Simulation summary

Within PBE, monoclinic PdCu5 [C2/m] (+1.6% biaxial strain parallel to (010)) is found to have a longest Pd–X distance (X = first-shell neighbor) of 2.687 Å and a strain along the (010) plane normal of -1.417 %.